DFT results

## a 2-atom Nb cluster on bare θ-TaN(0001), ending in Ta, lowest form found, unreacted with the surface
RPBE results
remark: the same calculation in r2SCAN+rVV10 missed its lab check
average adatom–adatom binding energy per atom of the cluster, isolated-adatom reference (positive = attractive): 0.43 eV
E_detach (one atom to an isolated adatom): 0.86 eV
ΔE per atom relative to bulk metal: 0.35 eV
binding energy per atom relative to free atoms (positive = bound): 6.03 eV

## Mn ad-cluster of 2 atoms on Si(111) with full H termination, one H to each top Si atom, best structure found, including reacted configurations
r2SCAN+rVV10 results
remark: this method missed its lab check; an atom lies within the surface; includes the cost of raising sunken adatoms to the surface; it reacts with the surface, and a lower structure may well be missing; its magnetic state differs between methods
average adatom–adatom binding energy per atom of the cluster, isolated-adatom reference (positive = attractive): 0.07 eV

## a 6-atom Al cluster on α-cristobalite SiO2(101) with 2.4 OSiMe3 and 2.4 OH per nm², lowest form found, unreacted with the surface
rev-vdW-DF2 results
remark: the same calculation in r2SCAN+rVV10 missed its lab check; may include a change of the surface itself; an atom lies within the surface; includes the cost of raising sunken adatoms to the surface; rests on an intact structure that is metastable against reacting with the surface
average adatom–adatom binding energy per atom of the cluster, isolated-adatom reference (positive = attractive): 1.19 eV
E_detach (one atom to an isolated adatom): 1.83 eV

## a 6-atom Ti cluster on bare monoclinic HfO2(-111), lowest form found, unreacted with the surface
r2SCAN+rVV10 results
remark: this method missed its lab check; rests on an intact structure that is metastable against reacting with the surface
average adatom–adatom binding energy per atom of the cluster, isolated-adatom reference (positive = attractive): 1.03 eV
E_detach (one atom to an isolated adatom): 1.80 eV
ΔE per atom relative to bulk metal: 1.06 eV
binding energy per atom relative to free atoms (positive = bound): 3.82 eV
dissociation energy into adsorbed 4-atom and 2-atom clusters: 2.01 eV
dissociation energy into adsorbed 3-atom and 3-atom clusters: 1.76 eV

## Nb3 cluster on Mo(110), most stable configuration found, no reaction with the surface
RPBE results
remark: the same calculation in r2SCAN+rVV10 missed its lab check
average adatom–adatom binding energy per atom of the cluster, isolated-adatom reference (positive = attractive): 0.39 eV
E_detach (one atom to an isolated adatom): 0.64 eV
ΔE per atom relative to bulk metal: 0.30 eV
binding energy per atom relative to free atoms (positive = bound): 6.08 eV

## cluster of 2 W atoms on the clean β-Si3N4(0001) surface, most stable configuration found, no reaction with the surface
rev-vdW-DF2 results
remark: the same calculation in r2SCAN+rVV10 missed its lab check; an atom lies within the surface; the intact adatom is only metastable; rests on an intact structure that is metastable against reacting with the surface; the surface is metastable, as it has a lower form
average adatom–adatom binding energy per atom of the cluster, isolated-adatom reference (positive = attractive): 0.23 eV
E_detach (one atom to an isolated adatom): 0.46 eV

## Nb_2/hydroxylated α-Al2O3(0001) with 15.3 μ-OH per nm², most stable configuration found, no reaction with the surface
HSE06+D3(BJ)//r2SCAN+rVV10 results
remark: the same calculation in r2SCAN+rVV10 missed its lab check; may include a change of the surface itself; rests on an intact structure that is metastable against reacting with the surface
average adatom–adatom binding energy per atom of the cluster, isolated-adatom reference (positive = attractive): 1.27 eV
E_detach (one atom to an isolated adatom): 2.54 eV
binding energy per atom relative to free atoms (positive = bound): 2.83 eV